DFT results

Within PBEsol, the band of the antisymmetric C-H stretch of CH3 bonded to N (the lower in wavenumber of 2 such; 5 modes per cell) at the reacting site after the step O-H* + HfCp(NMe2)3 → O-Hf(C5H5)(NMe2)2* + HNMe2 on α-cristobalite SiO₂(101) surface with 4.9 single silanol groups per nm² (cell area 1.6 nm²) (remark: the product may have lower forms) is found to have a mean length of the stretching bonds of 1.110 Å.
The band of the Si-H stretch of SiH bonded to three Si (2 modes per cell) at the reacting site after the step SiH3CH3(g) → SiH2CH3* + H* (at two bonded surface atoms (bare Si and bare Si)) on otherwise H-covered Si(110) (1.3 nm² cell) was studied in rev-vdW-DF2 (remark: the product may have lower forms), where its mean length of the stretching bonds equals 1.509 Å.
The band of the O-H stretch of hydrogen-bonded OH bonded to two Al (one mode per cell) at the reacting site before the step O-H* + Hf(OMe)4 → O-Hf(OMe)3* + MeOH on surface-hydroxylated α-Al₂O₃(0001) with bridge-bonded OH at an areal density of 15.3 nm⁻² (cell area 1.4 nm²) was studied in rev-vdW-DF2, where its mean length of the stretching bonds equals 0.986 Å.
The band of the O-H stretch of hydrogen-bonded OH bonded to two Hf (one mode per cell) at the reacting site before the step OH* + CF3COOH → O2CCF3* + H2O on hydroxylated (-111) face of monoclinic-phase HfO₂ with singly coordinated OH at 2.3 nm⁻² and bridging OH at 2.3 nm⁻² (cell area 1.3 nm²) was studied in PBEsol, where its mean length of the stretching bonds equals 1.030 Å.
The band of the N-H stretch of hydrogen-bonded NH2 bonded to two Si (the lower in wavenumber of 2 such; one mode per cell) at the reacting site before the step N-MoF5* + NH3 → N-MoF4(NH2)* + HF (earlier: MoF6 binds at N-H and loses F as HF; one surface proton had also moved) on β-Si₃N₄(0001) with NH₂ and NH coverages of 6.0 and 6.0 nm⁻² (cell area 1.5 nm²) was studied in PBEsol, where its mean length of the stretching bonds equals 1.078 Å.
Within PBEsol, the band of the O-H stretch of OH bonded to Ge (the lower in wavenumber of 2 such; one mode per cell) at the reacting site after the step O-H* + HfCl4 → O-HfCl3* + HCl on Ge(100)-2×1 saturated with one OH and one H per dimer (OH groups aligned on one side of the row) (cell area 1.3 nm²) (remark: the product may have lower forms) is found to have a mean length of the stretching bonds of 0.988 Å.
Within rev-vdW-DF2, the band of the symmetric Ge-H stretch of GeH3 bonded to Si (one mode per cell) at the reacting site after the step GeH4(g) → GeH3* + H* (at the two atoms of one dimer (bare Si and bare Si)) on clean Si0.75Ge0.25(001)-2×1 (cell area 2.4 nm²) (remark: the product may have lower forms) is found to have a mean length of the stretching bonds of 1.546 Å.